Calculated properties

| compound | space group | system | method | result |
|---|---|---|---|---|
| CsSe3 | P-1 | +2.4% uniaxial strain along [001], other dimensions held | HSE06 | computed smallest valence-to-conduction band gap at the same k-point 1.873 eV |
| platinum pernitride (PtN2) | Pa-3 | biaxially strained by -1.5% in the (111) plane | r2SCAN | computed smallest valence-to-conduction band gap at the same k-point 1.897 eV |
| C10H10Br2CdN6O2 | P-1 | with the lattice vectors of C10H10Cl2CdN6O2 | HSE06+D3(BJ) | computed smallest valence-to-conduction band gap at the same k-point 3.240 eV |
| Al2Ti2O7 | C2/c | at a pressure of 12 GPa | TM | computed smallest valence-to-conduction band gap at the same k-point 3.214 eV |
| PtAgO2 | P2/m | - | HSE06 | computed smallest valence-to-conduction band gap at the same k-point 1.999 eV |
| P4SO7 | P-1 | - | HSE06+D3 | computed smallest valence-to-conduction band gap at the same k-point 5.559 eV |
| calcium metavanadate (CaV2O6) | C2/m | -1.5% uniaxial deformation along [010], cell otherwise fixed | HSE06 | computed smallest valence-to-conduction band gap at the same k-point 4.623 eV; E_strain 2.315 meV atom⁻¹; axial stress under uniaxial loading (tensile positive) -2.664 GPa |
| SnSi3O8 | P2/m | - | LDA | computed smallest valence-to-conduction band gap at the same k-point 3.102 eV |